Simulation summary

We ran HISS on a Si dangling bond (backed by three O) with added H near the interface of SiO2 on Si(001) under 1.5% biaxial compression (3.3 Å into the amorphous SiO2 from interface 2) (remark: one site in one model; shallow levels aren't counted; a lower structure may be missing) and found that its q for all E$_{F}$ within the Si band gap is 0.00 e.
We ran HISS on a regular Si atom (as a self-trapping site) near the interface of HfO2/SiO2 on Si(001) (2.4 Å into the amorphous SiO2 from interface 1, the upper (001) face of Si against SiO2, at a site bonded to 4 O) (remark: one site in one model; shallow levels aren't counted) and found that its q for all E$_{F}$ within the Si band gap is 0.00 e.
We ran HISS on O_i in the interfacial region of Si$_{4}$O$_{5}$N$_{2}$ on Si(001) (1.4 Å into the Si from interface 1, bonded to 2 Si at charge 0) (remark: one site in one model; shallow levels aren't counted; the defect moves or rebonds away from this site) and found that its q for all E$_{F}$ within the Si band gap is 0.00 e.